Computed values

Formula; Symmetry; Method; Result
Li3Y2MnS6; P-1; r2SCAN; "shortest Mn–S bond length 2.43 angstrom; shortest Li–S bond length 2.52 angstrom; shortest Y–S bond length 2.68 angstrom"
Pt2Cu5Al; Pbam; r2SCAN; "shortest Pt–Al bond length 2.53 angstrom; minimum Cu–Cu interatomic distance 2.58 angstrom"
Sc5Sb; P-62m; r2SCAN; "minimum Sc–Sc interatomic distance 3.05 angstrom; shortest Sc–Sb bond length 3.12 angstrom"
Zr3Ni2Rh2As4; Pm; r2SCAN; "shortest Ni–As bond length 2.33 angstrom; shortest Rh–As bond length 2.45 angstrom; shortest Zr–As bond length 2.64 angstrom"
CsIn2Br3; Pmc21; r2SCAN+rVV10; "shortest In–Br bond length 2.85 angstrom; shortest Cs–Br bond length 3.58 angstrom"
Sc5ZrZn3; P63/mcm; r2SCAN; "shortest Sc–Zn bond length 2.75 angstrom; minimum Sc–Sc interatomic distance 3.11 angstrom; minimum Zr–Zr interatomic distance 3.11 angstrom"
Ac3Mn2PuN6; C2/m; r2SCAN; "shortest Mn–N bond length 1.77 angstrom; shortest Pu–N bond length 2.25 angstrom; shortest Ac–N bond length 2.66 angstrom"
LiSrIn; Imma; r2SCAN; "minimum Li–Li interatomic distance 3.06 angstrom; shortest Li–In bond length 3.10 angstrom; shortest Sr–In bond length 3.59 angstrom"